Q: What does PET-OMat-S (machine-learned potential) give for Cu2GeTeSe2 (space group #36)?
A: The mean atomic volume is 23.9 A^3/atom.

Task: estimate the MEAM (force field) result for CoNi (space group #129) (2:2 superlattice).
Answer: mean atomic volume 11.0 A^3/atom

Task: estimate the r²SCAN result for Lu2NAs (space group #166).
Answer: mean atomic volume 17.7 A^3/atom

Task: estimate the rev-vdW-DF2 result for SiSSe (space group C2/m).
Answer: mean atomic volume 26.1 A^3/atom